Calculated properties

formula; symmetry; system; method; V/N [Å³ per atom]
Ge6SiC; No. 156; (0001) biaxial strain, ε = -3.6%; r²SCAN; 18.6
YPd4Cu2Si; R-3m; -; PET-OMAD-S (machine-learned potential); 14.9